DFT results

When In2Te5 (No. 87) is calculated with PBE, the average electron effective mass is 0.30 m_e.
When MgB2SnO6 (No. 148) is calculated with r2SCAN, the average electron effective mass is 0.68 m_e.
When HfCs2F6 (No. 164) is calculated with PBE, the average electron effective mass is 1.12 m_e.
We ran PBEsol on ordered Na1.5Li0.5ZnS2 (No. 44) (+1.6% uniaxial strain along [100]) and found that its average electron effective mass is 0.22 m_e.
We ran PBE on MgZn6O7 (Cm) (+0.5% biaxial strain in the (001) plane) and found that its average electron effective mass is 0.16 m_e.
We ran r2SCAN on LiLaHfTiO6 (F-43m) (at 2.5 GPa) and found that its average electron effective mass is 0.66 m_e.
When ordered W0.75Mo0.25O3 (No. 25) (-1.5% biaxial strain in the (001) plane) is calculated with PBEsol (remark: doubtful), the average electron effective mass is 0.23 m_e.
We ran BLYP+U on Ce2SnO6 (P-3m1) and found that its average electron effective mass is 2.11 m_e.
When ordered In0.25Al0.75N (No. 8) (+1.5% uniaxial strain along [010]) is calculated with r2SCAN, the average electron effective mass is 0.25 m_e.
When ordered AlSe0.75S0.25 (No. 156) (+2.4% biaxial strain in the (0001) plane) is calculated with r2SCAN+rVV10, the average electron effective mass is 0.46 m_e.
When ordered SrZr0.5Ti0.5O3 (No. 87) is calculated with PBEsol (remark: doubtful), the average electron effective mass is 0.75 m_e.
We ran PBE+D3 on GaLaO3 (No. 74) (+1.5% uniaxial strain along [001]) and found that its average electron effective mass is 0.39 m_e.